DFT results

the transition state of the gas-phase protolysis Ru(OH)2F3 + H2O → Ru(OH)3F2 + HF, doublet path by ωB97X-D3(BJ) → H-F distance (forming bond) 1.17 Å, Mayer's bond order for the nascent hydrogen-fluorine bond 0.46